First-principles data

1. Zr in place of one Ta atom 3.3 Å below the N-terminated ε-TaN(10-11) surface: rev-vdW-DF2 height of Zr relative to the top atomic plane of the clean surface -3.30 angstrom, Zr displacement from the ideal lattice site 0.01 angstrom, nearest Zr–N separation 2.11 angstrom, nearest Zr–Ta separation 2.90 angstrom, Zr Bader charge 1.54 e, Δr_max (host atoms) 0.08 angstrom
2. theta-aluminum(III) oxide [No. 12], H–H complex (Hᵢ–Hᵢ), charge -1, spin 1/2, about C1 symmetry, nucleus: H with 1 O at 1.50 Å, part of the defect and with the most spin: HSE06 (remark: this charge is never the stable one) ¹H isotropic hyperfine coupling constant 847 MHz, T(¹H) (A∥ = A_iso + 2T) 9.51 MHz, site spin magnetisation (Voronoi-cell integration) 0.515 electrons, atomic s spin population ρs (PAW sphere) 0.221 electrons, atomic p spin population ρp (PAW sphere) 0.008 electrons
3. Si dangling bond (backed by two C and one N) with added OH near the interface of nitrided SiO2 on 4H-SiC(11-20), 0.7 Å into the 4H-SiC from interface 2: r2SCAN (remark: one site in one model; shallow levels aren't counted; a lower structure may be missing; its depth differs with its charge) thermodynamically stable charge state over the entire 4H-SiC band gap 0.00 e
4. zincblende zinc monosulfide, S-on-Zn antisite (S_Zn), total magnetic moment 0 μB for q = 0 and 1 μB for q = -1: DD-r²SCAN mass-weighted atomic displacement between the relaxed 0 and -1 charge states 6.34 amu^½ Å, largest single-atom relaxation between charge states 0 and -1 0.62 angstrom
5. metal–ferroelectric–metal stack (P4mm PbZr₀.₅Ti₀.₅O₃ (001) film, NiAl (001) electrodes with Ni termination, short-circuited), 17 cation planes thick, ending in (Zr,Ti)O2, ordered alloy, CsCl-type NiAl strained to fit the film, abrupt single-domain model, planes counted from the interface that the polarization points away from: r²SCAN+rVV10 (remark: not checked against measurements) average Bader charge of the cations in cation plane 1 2.38 e, average Bader charge of the cations in cation plane 2 1.41 e, average Bader charge of the cations in cation plane 3 2.46 e, average Bader charge of the cations in cation plane 4 1.40 e, average Bader charge of the cations in cation plane 5 2.46 e, average Bader charge of the cations in cation plane 6 1.40 e
6. reaction Ni(EtCp)2* → Ni(EtCp)* + (EtCp)* on Al/Ni-terminated NiAl(110) precovered with 7.3 CH3 per nm², simulation cell of 1.64 nm² in the surface plane: harmonic transition-state theory on r²SCAN+rVV10//rev-vdW-DF2 (remark: the same calculation in rev-vdW-DF2 missed its lab check on clean surfaces' barriers; the barrier may be too high, as the path starts above the reactants' lowest state; a lower path, on which other bonds change too, may exist; may be too fast, as any rise to the separated fragments isn't counted) log10(k1/s⁻¹), forward step, T = 200 °C -15.7, log10(k1/s⁻¹), forward step, T = 300 °C -10.8, log10(k1/s⁻¹), forward step, T = 400 °C -7.3, log10 of the reactive uptake coefficient at 300 °C, excluding site blocking by the layer -22.7
7. alpha-quartz SiO2 [P3221], B on Si's site next to interstitial Na, charge -1, spin 1/2, about C1 symmetry, nucleus: B with 4 O at 1.44 to 1.51 Å, part of the defect, 5.3 Å from the atom with the most spin: HSE06 (remark: this charge is never the stable one; in a test radical the isotropic part was over 25% off the all-electron value) smallest-magnitude principal value of the ¹¹B hyperfine tensor -0.06 MHz, ¹¹B principal hyperfine component A2 (intermediate in magnitude) -0.13 MHz, boron-11 HFC principal value (largest in magnitude) 0.34 MHz, part of the ¹¹B hyperfine constant a_iso due to core-electron spin polarization 0.01 MHz
8. monoclinic zirconium(IV) oxide [No. 14], vanadium substitutional on Zr, charge 0, spin 1/2, about C1 symmetry, nucleus: Zr with 7 O at 2.07 to 2.28 Å, 3.31 Å from the atom with the most spin: PBEsol on HSE06 geometries (remark: hardly checked against measurements for such a metal; the isotropic part lacks core polarization) axial hyperfine parameter b of ⁹¹Zr (defined by A∥ = a + 2b) -0.93 MHz
9. amorphous Nb₂O₅ network, reaction Nb-O + H2S → Nb-SH + H-O of one molecule with one Nb-O bond, at a typical Nb–O–Nb linkage of 141°, breaking bond 2.01 Å, target Nb bonded to 5 O, leaving O to 2 Nb: rev-vdW-DF2 on r²SCAN+rVV10 geometries (remark: barely checked against measurements; a learned potential made the glass; other bonds change too; probably about 0.2 eV too low, to judge by coupled cluster on molecules; the search is unsure in glasses with a metal; includes the molecule's move from another atom, where it may react more easily; the attacked bond doesn't fully break) activation energy relative to the molecule's lowest-energy state next to the bond 1.03 eV
10. 2% biaxially compressed free-standing ML 2H-MoS₂ containing one F_S defect: HSE06 (remark: such sites, shapes and spins missed their lab check) shortest F–Mo interatomic distance at charge -1 2.15 angstrom, Bader charge of the F atom in charge state -1 -0.74 e
11. clean Rh(111) surface, O atom (bonded to W, and to Rh of the surface) of intact adsorbed WOCl4, surface coverage 1.01 nm⁻²: r²SCAN on r²SCAN+rVV10 geometries (remark: partly dissociated, with a bond stretched by over 18%; at best metastable, as a reacted form is lower) atoms-in-molecules (AIM) charge on O in the ground state -0.84 e, net Bader charge of the core-ionized oxygen atom, core-hole charge included -0.61 e, ΔN_Bader of the adsorbate (core-hole state minus ground state, overestimates charge transfer) 0.88
12. monoclinic hafnium(IV) oxide [No. 14], N–Sn complex (Nᵢ–Sn_Hf), charge +2, spin 1/2, about C1 symmetry, nucleus: Sn with 6 O at 2.03 to 2.29 Å, part of the defect, 3.3 Å from the atom with the most spin: HSE06 (remark: the isotropic part lacks core polarization) Fermi contact term of the ¹¹⁹Sn hyperfine interaction -39.1 MHz, anisotropic part (A∥ − a)/2 of the ¹¹⁹Sn hyperfine interaction -4.89 MHz